* Ca2RhAu (P4/mmm, no. 123): r²SCAN DOS at EF with SOC 0.26 per eV per atom
* Tl2CdUBr8 (P2/m, no. 10): r2SCAN+U size of the spin moment per uranium atom with spin-orbit interaction included 1.84 Bohr magnetons, net spin magnetisation including spin-orbit coupling 1.90 μB per formula unit
* AcPaMo2O8 (I-4, no. 82): r2SCAN+U electron density-of-states effective mass 7.8 m_0, effective conduction band density of states (300 K) 5.5e+20 cm^-3, E(next same-spin CB) − E(lowest CB) 0.00 eV, energy of the opposite-spin conduction band minimum above the CBM 0.15 eV, hole effective mass 5.5 m_0, hole DOS effective mass 7.8 m_0
* CrMnCo4 (C2/m): r²SCAN magnitude of the Mn quadrupole coupling constant 29.7 MHz, Mn NQR frequency ν_NQR (highest line) 8.84 MHz